{"compound": "Ag₃Pt(010) slab", "space_group": "C2/m", "system": "8.5 Å slab", "method": "HSE", "remark": "doubtful", "electronic density of states near the Fermi level (within about 0.2 eV) [states/eV per atom]": 0.178}
{"compound": "CuAgScY(110) slab", "space_group": "F4̄3m", "system": "7.2 Å slab", "method": "GGA-PBEsol", "electronic density of states near the Fermi level (within about 0.2 eV) [states/eV per atom]": 1.040}
{"compound": "Pt₂NbMg(110) slab", "space_group": "P4/mmm", "system": "6.1 Å slab", "method": "GGA-PBEsol", "electronic density of states near the Fermi level (within about 0.2 eV) [states/eV per atom]": 0.543}
{"compound": "Cu₂CaSi(101̄0) slab", "space_group": "P6₃/mmc", "system": "10.5 Å slab", "method": "LDA", "remark": "doubtful", "electronic density of states near the Fermi level (within about 0.2 eV) [states/eV per atom]": 0.462}
{"compound": "In₄CuPt₂(112̄0) slab", "space_group": "R3̄m", "system": "4.3 Å slab", "method": "LDA", "electronic density of states near the Fermi level (within about 0.2 eV) [states/eV per atom]": 0.595}
{"compound": "Au₆RhZr₂(100) slab", "space_group": "C2/m", "system": "12.0 Å slab", "method": "LDA", "electronic density of states near the Fermi level (within about 0.2 eV) [states/eV per atom]": 0.664}
{"compound": "Sn₃InLa₃(100) slab", "space_group": "C2/m", "system": "11.4 Å slab", "method": "EV93", "electronic density of states near the Fermi level (within about 0.2 eV) [states/eV per atom]": 0.827}
{"compound": "NbPdGa", "space_group": "I4mm", "system": "(110) surface, 10.2 Å film", "method": "r²SCAN", "electronic density of states near the Fermi level (within about 0.2 eV) [states/eV per atom]": 0.567}
{"compound": "SnNbTa(100) slab", "space_group": "I4mm", "system": "3.5 Å slab", "method": "GGA-PBEsol", "remark": "doubtful", "electronic density of states near the Fermi level (within about 0.2 eV) [states/eV per atom]": 0.883}
{"compound": "MnY₆As₂", "space_group": "P6̄2m", "method": "LDA", "electronic density of states near the Fermi level (within about 0.2 eV) [states/eV per atom]": 1.082, "spin polarization near EF [%]": 9.22, "maximum local spin moment [Bohr magnetons]": 1.944}
{"compound": "Ag₈Pd₃(001) slab", "space_group": "C2/m", "system": "9.8 Å slab", "method": "mBEEF", "electronic density of states near the Fermi level (within about 0.2 eV) [states/eV per atom]": 0.288}
{"compound": "RuO2", "space_group": "P42/mnm", "system": "(110) surface, 12.6 Å film", "method": "r²SCAN", "electronic density of states near the Fermi level (within about 0.2 eV) [states/eV per atom]": 0.617}